## Nb3Ru4Pt (#139)
PBEsol results
density: 11.96 g/cm³
mean distance to the nearest neighbour: 2.619 Å
lattice constant a: 4.421 Å
lattice constant c: 12.47 Å
mean distance from the Pt site to its 14 nearest neighbours: 2.900 Å